Computed values

LDA predicts that rhombohedral LiAgTa₂O₆ (No. 155) (remark: doubtful: the cell and its end members may not have kept one structure) has an alloy formation enthalpy from the R3̄c parent compounds AgTaO₃ and LiTaO₃ of 18.50 meV per atom.